Compound & Case & Theory & Remark & Result \\
\hline
2×1-reconstructed clean Si(001) & reaction GeH3CH3(g) → GeH2CH3* + H* (dissociative adsorption) at the two atoms of one dimer (bare Si and bare Si), 2.36 nm² cell & transition-state theory on rev-vdW-DF2//r²SCAN+rVV10 & r2SCAN+rVV10 missed its lab check on barriers & log10 of the surface reaction rate constant in s⁻¹, starting from the adsorbed state, at 800 °C 10.7; log10 of the surface reaction rate constant in s⁻¹, starting from the adsorbed state, at 1000 °C 11.0 \\
clean Si(001)-2x1 surface whose first and second atomic layers are Ge & reaction Si2H6(g) → SiH3* + SiH3* (dissociative adsorption; the two halves go to neighbouring atoms of two dimers in one row) at whichever two nearby dimer atoms give the lowest path (bare Ge and bare Ge), 2.36 nm² cell & transition-state theory on HSE06-D3(BJ)//r²SCAN+rVV10 & r2SCAN+rVV10 missed its lab check on barriers & log10 of the surface reaction rate constant in s⁻¹, starting from the adsorbed state, at 800 °C 7.3; log10 of the surface reaction rate constant in s⁻¹, starting from the adsorbed state, at 1000 °C 7.9 \\
(101) surface of α-cristobalite SiO2 with a single-silanol density of 4.9 nm⁻² & etch step (*O)3SiBr + HF(g) + H2O(g) → (*O)2SiBrF + *OH + H2O(g) (HF breaking the Si-O back bond, with H2O as the proton's relay), 1.63 nm² cell & transition-state theory on HSE06-D3(BJ)//r²SCAN+rVV10 with a ωB97M-V cluster correction & r2SCAN+rVV10 missed its lab check on barriers; the products lie above the transition state & log10 k (k in s⁻¹, reaction from the adsorbed state, 25 °C) -12.7; log10 k (k in s⁻¹, reaction from the adsorbed state, 250 °C) -2.0; log10 k (k in s⁻¹, reaction from the adsorbed state, 600 °C) 3.6 \\